Compound & System & Theory & Remark & E(slab with both reactants co-adsorbed) − E(slab) − ΣE(isolated molecules) [eV] \\
\hline
β-Si3N4(0001) with 6.0 NH2 and 6.0 NH per nm² & etch step (*N)2(*NH)SiF + HF(g) + H2O(g) → (*N)2SiF2···*NH2 + H2O(g) (HF adding across the Si-N back bond (to *NH), with H2O as the proton's relay; biaxially strained by +4%), 1.62 nm² cell & HSE06-D3(BJ)//r²SCAN+rVV10 with a CCSD(T) cluster correction & not checked against measurements & -1.28 \\
single-silanol-terminated (101) surface of α-cristobalite SiO$_2$ with a hydroxyl density of 4.9 nm⁻² & etch step (*CH2)SiF(CH3)2 + HF(g) + NH3(g) → *CH3 + NH3(g) + SiF2(CH3)2(g) (HF breaking the last Si-C back bond, with NH3 as the proton's relay), lateral cell size: 1.63 nm² & RPBE//r²SCAN+rVV10 & not checked against measurements; a proton is already shared or passed in the adsorbed state & -0.88 \\